First-principles data

B solute at the Σ7(21-30)[0001] STGB in hcp Ru, substituting on the most compressed Ru site, one solute atom per 0.61 nm² by DFT-r2SCAN (remark: this method missed its lab check) -> ΔE_seg from a bulk Ru interstitial site (negative = attractive) -1.08 eV